Simulation summary

Task: estimate the SevenNet-l3i5+D3(BJ) (machine-learned potential) result for Cd2SnGeO6 in R3 (in the unit cell of Zn2SnGeO6).
Answer: VRH shear modulus G 66.22 GPa, VRH-averaged elastic modulus E 182.8 GPa, second-order elastic constant C11 402.8 GPa, second-order elastic constant C12 268.6 GPa, second-order elastic constant C13 189.3 GPa and second-order elastic constant C33 278.0 GPa

Task: estimate the DFT (PBEsol) result for MoWO4 (molybdenum tungsten oxide) in Cmmm.
Answer: volumetric mass density 8.717 g/cm³, average distance from each atom to its closest neighbor 1.964 Å, a-axis lattice constant 6.966 Å, lattice constant b 6.995 Å, length of lattice vector c 2.688 Å and mean Mo-site bond distance (CN = 6) 2.018 Å